Computed values

regular Si-Si bond with added 2 H near the interface of Si4O5N2 on Si(001), depth in a-Si4O5N2 = 0.1 Å, relative to interface 2; hybrid DFT (HSE06) (remark: one site in one model); total spin magnetic moment (q = 0) 0.00 μB
an O dangling bond (backed by three Hf) with added H near the interface of amorphous HfO2 on monolayer MoS2, 1.5 Å into the amorphous HfO2 from interface 2; HSE06+D3(BJ) (remark: one site in one model); total spin magnetic moment (q = 0) 0.00 μB
one H2O molecule on free-standing graphene with a trivacancy, bound by physisorption; rev-vdW-DF2 on r2SCAN+rVV10 geometries (remark: the molecule can also react with the sheet); M_tot (spin) 1 μB
defect complex V_O + 2 H near the heterointerface of a monoclinic HfO2(001) film on amorphous SiO2, 2.5 Å from interface 1, on the monoclinic HfO2 side; hybrid DFT (HSE06) (remark: one site in one model); total spin magnetic moment (q = 0) 0.00 μB
an O vacancy with added H near the interface of GeO2 on Ge(001), 0.4 Å into the amorphous GeO2 from interface 1; hybrid DFT (HSE06) (remark: one site in one model; the passivant doesn't stay bonded at the defect); total spin magnetic moment (q = 0) 1 μB; nearest-neighbour distance of the H atom (H–O), q = 0 0.979 Å; intrinsic atomic orbital (IAO) partial charge of H in charge state 0 0.38 e; largest atomic Hirshfeld spin population, on Ge, charge state 0 0.45 μB
an O vacancy near the interface of Al2O3 on In-terminated InP(001), 4.6 Å into the amorphous Al2O3 from interface 1, the upper cation-terminated (001) face of InP against Al2O3, at a site bonded to 3 Al; hybrid DFT (HSE06) (remark: one site in one model); total spin magnetic moment (q = 0) 0.00 μB; d_min(Al–Al) across the vacancy, q = 0 3.03 Å
substitutional S on the C sublattice with added H, close to the interface of SiO2 on 4H-SiC(11-20), interface 1, depth 2.2 Å on the 4H-SiC side; hybrid DFT (HSE06) (remark: one site in one model); total spin magnetic moment (q = +2) 1 μB; largest atomic Hirshfeld spin population, on C, charge state +2 0.55 μB
N vacancy near the interface of SiO2 on Si3N4 (model 2), a-Si3N4 side, 2.2 Å from interface 2, site with 3 Si nearest neighbors; hybrid DFT (HSE06) (remark: one site in one model; the defect moves or rebonds away from this site); total spin magnetic moment (q = -3) 0.00 μB; d_min(Si–Si) across the vacancy, q = -3 2.29 Å
interstitial H near the interface of HfO2/SiO2 on Si(001), 2.0 Å into the amorphous HfO2 from interface 3, the second interface of SiO2 with HfO2, bonded to 1 O at charge +1, bonded to 2 Hf at charge -1; hybrid DFT (HSE06) (remark: one site in one model); total spin magnetic moment (q = +1) 0.00 μB; nearest-neighbour distance of the H atom (H–O), q = +1 0.998 Å; intrinsic atomic orbital (IAO) partial charge of H in charge state +1 0.36 e
a-La2O3/a-HfO2 interface with a nearby oxygen vacancy, a-HfO2 side, 5.4 Å from interface 1, site with 3 Hf nearest neighbors; hybrid DFT (HSE06) (remark: one site in one model); total spin magnetic moment (q = +2) 0.00 μB; d_min(Hf–Hf) across the vacancy, q = +2 3.78 Å
a Ge vacancy near the interface of Al2O3 on Ge(001), 3.3 Å into the Ge from interface 1, the upper (001) face of Ge against Al2O3, at a site bonded to 4 Ge; hybrid DFT (HSE06) (remark: one site in one model; its rebonding leaves an atom further out short of a bond); total spin magnetic moment (q = 0) 0.00 μB; d_min(Ge–Ge) across the vacancy, q = 0 3.13 Å
SiO2 on pseudomorphic Si0.75Ge0.25(001) with the in-plane lattice constant of Si, Si dangling bond (backed by two Si and one Ge, a model of the Pb1 centre) with added S near the interface, distance from interface 1 into the Si0.75Ge0.25: 1.0 Å; hybrid DFT (HSE06) (remark: one site in one model; the passivant also bonds to other atoms; its depth differs with its charge); total spin magnetic moment (q = -1) 0.00 μB; nearest-neighbour distance of the S atom (S–Si), q = -1 2.103 Å; intrinsic atomic orbital (IAO) partial charge of S in charge state -1 -0.40 e
N on O's site with added H near the interface of amorphous SiO2 on amorphous InGaZnO4 (model 2), 3.5 Å into the amorphous InGaZnO4 from interface 2; hybrid DFT (HSE06) (remark: one site in one model); total spin magnetic moment (q = 0) 0.00 μB
substitutional Hf on an Al site near the amorphous HfO2/amorphous Al2O3 interface, a-Al2O3 side, 2.1 Å from interface 1, site with 5 O nearest neighbors; hybrid DFT (HSE06) (remark: one site in one model); total spin magnetic moment (q = 0) 1 μB; nearest-neighbour distance of the Hf atom (Hf–O), q = 0 2.015 Å; intrinsic atomic orbital (IAO) partial charge of Hf in charge state 0 1.41 e; largest atomic Hirshfeld spin population, on Hf, charge state 0 0.43 μB
In on the As site near the interface of HfO2 on In-terminated InAs(001), site 8.2 Å inside InAs from interface 1, where the upper (001) face of InAs, terminated by cations, meets HfO2, with 4 In nearest neighbours; hybrid DFT (HSE06) (remark: one site in one model); total spin magnetic moment (q = +2) 0.00 μB; distance from the In atom to its nearest bonded neighbour, In, charge state +2 2.758 Å; intrinsic atomic orbital (IAO) partial charge of In in charge state +2 0.12 e
an O vacancy near the interface of SiO2 on relaxed Si0.5Ge0.5(001), 3.1 Å into the amorphous SiO2 from interface 1, at a site bonded to 2 Si; hybrid DFT (HSE06) (remark: one site in one model); total spin magnetic moment (q = +2) 0.00 μB; d_min(Si–Si) across the vacancy, q = +2 4.82 Å
interstitial In near the interface of amorphous Al2O3 on amorphous InGa3Zn2O8, 5.7 Å into the amorphous InGa3Zn2O8 from interface 2, bonded to 6 O at charge +3, bonded to 1 In + 3 O at charge +1; hybrid DFT (HSE06) (remark: one site in one model); total spin magnetic moment (q = +3) 0.00 μB; nearest-neighbour distance of the In atom (In–O), q = +3 2.120 Å; intrinsic atomic orbital (IAO) partial charge of In in charge state +3 1.22 e
interstitial H near the interface of amorphous Al2O3 on monolayer MoS2, 5.7 Å into the amorphous Al2O3 from interface 2, bonded to 1 O at charge +1, bonded to 2 Al at charge -1; HSE06+D3(BJ) (remark: one site in one model); total spin magnetic moment (q = -1) 0.00 μB; nearest-neighbour distance of the H atom (H–Al), q = -1 1.654 Å; intrinsic atomic orbital (IAO) partial charge of H in charge state -1 -0.26 e
oxygen vacancy with 2 adjacent Hf replaced by 2 Al near the interface between amorphous HfO2 and amorphous InGaZnO4, depth in a-HfO2 = 5.7 Å, relative to interface 1; hybrid DFT (HSE06) (remark: one site in one model; the defect moves or rebonds away from this site); total spin magnetic moment (q = +1) 1 μB; largest atomic Hirshfeld spin population, on O, charge state +1 0.66 μB
a C dangling bond (backed by three Si) with added Cl near the interface of Al2O3 on 4H-SiC(0001), 1.0 Å into the 4H-SiC from interface 2, the C face, (000-1), of 4H-SiC against Al2O3; hybrid DFT (HSE06) (remark: one site in one model); total spin magnetic moment (q = 0) 0.00 μB; nearest-neighbour distance of the Cl atom (Cl–C), q = 0 1.796 Å; intrinsic atomic orbital (IAO) partial charge of Cl in charge state 0 0.13 e
a Ge vacancy near the interface of SiO2 on Ge(001), 3.4 Å into the Ge from interface 1, at a site bonded to 4 Ge; hybrid DFT (HSE06) (remark: one site in one model); total spin magnetic moment (q = -2) 0.00 μB; d_min(Ge–Ge) across the vacancy, q = -2 3.23 Å
a Ga dangling bond (backed by three N) with added NH2 near the interface of SiO2 on the polar faces of GaN, 0.7 Å into the GaN from interface 1, the Ga face, (0001), of GaN against SiO2; hybrid DFT (HSE06) (remark: one site in one model; the passivant also bonds to other atoms; its depth differs with its charge); total spin magnetic moment (q = 0) 0.00 μB
SiO2/Si(001) interface (model 2), Si dangling bond (backed by three Si, a centre of the Pb family) with added F near the interface, in the silicon, 1.1 Å away from interface 1; hybrid DFT (HSE06) (remark: one site in one model); total spin magnetic moment (q = 0) 0.00 μB; nearest-neighbour distance of the F atom (F–Si), q = 0 1.614 Å; intrinsic atomic orbital (IAO) partial charge of F in charge state 0 -0.54 e
interstitial H defect in the near-interface region of an amorphous SiO2/monolayer MoS2 stack, 0.4 Å inside 1L MoS2 from interface #1, 1 O neighbours at charge +1, 1 S neighbours at charge -1; HSE06+D3(BJ) (remark: one site in one model); total spin magnetic moment (q = 0) 1 μB; nearest-neighbour distance of the H atom (H–S), q = 0 1.377 Å; intrinsic atomic orbital (IAO) partial charge of H in charge state 0 0.09 e; largest atomic Hirshfeld spin population, on Mo, charge state 0 0.67 μB
one boron atom on suspended defect-free monolayer 1H-WSe2, at its landing site; RPBE-D3(0) on r2SCAN+rVV10 geometries (remark: bonds of the sheet break open); M_tot (spin) 1 μB
interstitial O near the orthorhombic Hf0.5Zr0.5O2(100)/amorphous SiO2 interface, 0.4 Å into the orthorhombic Hf0.5Zr0.5O2 from interface 1, bonded to 1 Hf + 2 O at charge +2, bonded to 1 Hf + 1 Si + 1 Zr at charge -2; hybrid DFT (HSE06) (remark: one site in one model; the defect moves or rebonds away from this site); total spin magnetic moment (q = -2) 0.00 μB; nearest-neighbour distance of the O atom (O–Si), q = -2 1.631 Å; intrinsic atomic orbital (IAO) partial charge of O in charge state -2 -0.83 e
one Cl guest atom on free-standing monolayer 1H-WS2 with a top-and-bottom pair of V_S (closest possible), TS geometry for crossing the membrane; rev-vdW-DF2 on r2SCAN+rVV10 geometries (remark: bonds of the sheet break open); M_tot (spin) 1 μB; largest counter-aligned local moment, magnitude within its PAW sphere 0.16 μB; max. local moment magnitude (PAW sphere) 0.41 μB
one hydrogen atom on suspended defect-free monolayer 1H-MoS2, TS geometry for crossing the membrane; rev-vdW-DF2 on r2SCAN+rVV10 geometries; M_tot (spin) 1 μB